compound	symmetry	case	functional	remark	result
Si2N2O	Cmc21	P on Si's site, charge -1, atom: P with 1 O at 1.61 Å and 2 N at 1.76 to 1.78 Å, part of the defect	PBEsol ΔSCF on r2SCAN geometries	such values missed their lab check, which had only other elements	core-level P 2p binding-energy shift (relative to P on Si's site at charge +1) -3.66 eV
gaseous Si(CF3)4⁻	-	doublet, anion of: tetrakis(trifluoromethyl)silane	ωB97X-D3(BJ)	-	Hirshfeld charge on the Si atom 0.10 e; least positive Hirshfeld charge on one trifluoromethyl ligand -0.32 e; most positive Hirshfeld charge on one trifluoromethyl ligand -0.23 e; Hirshfeld spin population on the Si atom 0.57; lowest Hirshfeld spin population on one trifluoromethyl ligand 0.02; highest Hirshfeld spin population on one trifluoromethyl ligand 0.20
clean molybdenum (110) surface	-	Mo(CO)6 adsorbed on a full inhibitor layer of trimethoxy(phenyl)silane (bound by SiPh(OMe)3 → SiC9H13O3* + ½ H2; 1.3 per nm²), less one molecule per cell,, cell footprint 1.54 nm²	transition-state theory on rev-vdW-DF2//r2SCAN+rVV10	not checked against measurements; the adsorbed molecule has taken so much charge that it has all but reacted; with estimated vibrations	Arrhenius activation energy of molecular desorption (250 °C) 4.93 eV; log10 of the rate constant of molecular desorption in s⁻¹ (150 °C) -38.2; log10 of the rate constant of molecular desorption in s⁻¹ (250 °C) -26.9; log10 of the rate constant of molecular desorption in s⁻¹ (350 °C) -19.3
wurtzite aluminum nitride	P6_3mc, No. 186	C substituting for N, charge 0, spin 1/2, about Cs symmetry, nucleus: Al with 4 N at 1.89 to 1.91 Å, 2.98 Å from the atom with the most spin	DD-PBE0 on HSE06 geometries	-	quadrupole coupling eQVzz/h of ²⁷Al 2.77 MHz; net spin on the atom (in its Voronoi cell) 0.000 electrons
gas-phase dissociative electron attachment e⁻ + InMe2(SiH3) → InMe2⁻ + SiH3	-	-	CCSD(T)//ωB97X-D3(BJ)	not checked against measurements	thermochemical threshold energy at 0 K 1.34 eV
gaseous ZrCl4(NCMe)	-	name: (acetonitrile)tetrachlorozirconium	ωB97M-V//ωB97X-D3(BJ)	not checked against measurements	vertical ionization energy 10.78 eV; adiabatic ionization energy 9.65 eV; vertical electron affinity 0.73 eV; adiabatic electron affinity (the anion is in loosely held pieces) 1.38 eV; anion vertical detachment energy (the anion is in loosely held pieces) 2.67 eV
porous organosilicate glass (SiCOH) with two methyl groups to three Si (modelled as Si27C18O45H54)	-	one Xe atom, at one cell's bottleneck, centred 2.54 Å from the nearest atom of the undisturbed glass, closest contact Xe to H 2.84 Å	transition-state theory on r2SCAN+rVV10	not checked against measurements; the glass is a bond-switching model; uncertain by an order of magnitude or more; a real film may be far more permeable	log10 of the permeability in mol/(m s Pa) (that cell's, dilute gas, 25 °C) -12.8; log10 of the permeability in mol/(m s Pa) (that cell's, dilute gas, 200 °C) -13.1; log10 of the permeability in mol/(m s Pa) (that cell's, dilute gas, 400 °C) -13.2
gaseous Ge(OMe)4	-	name: tetramethoxygermane	ωB97M-V//ωB97X-D3(BJ)	-	change in the cation's energy on relaxing from the neutral's geometry -0.80 eV
amorphous HfO2 between TiN(001) electrodes with 5.2 more O per nm²	-	O atom (bonded to 1 Ti at 1.90 Å and 2 Hf at 1.98 to 2.38 Å; 3.0 Å from the defect's centre; 2.3 Å into the amorphous HfO2 from the electrode's outer plane) at interstitial Cl (2.3 Å into the amorphous HfO2 from the electrode's outer plane) in a stack	r2SCAN ΔSCF	atoms' shifts narrowly missed their lab check; one small model of the interface; the stack has a lower, rebuilt form; includes a wider rearrangement of the stack	core-level O 1s binding-energy shift (relative to the same atom without the defect) -0.50 eV
gas-phase dissociation TeCl(NEtMe)⁺ → TeCl + NEtMe⁺ (rearranged)	-	-	ωB97M-V//ωB97X-D3(BJ)	not checked against measurements; the ion is at best metastable	dissociation energy at 0 K -0.67 eV
atomic O adsorbed on Mo/Si-terminated tetragonal MoSi2(110)	-	-	rev-vdW-DF2	this method missed its lab check	formation energy (against H2O(g) and H2(g)) -1.01 eV
Dy2O3	Ia-3	interstitial As	HSE06	a lower state may be missing; this method missed its lab check	highest stable charge 5 e; lowest stable charge -3 e